Y<sub>2</sub>ZrO<sub>3</sub> (P-3m1); r2SCAN; E<sub>f</sub> -2.86 eV/atom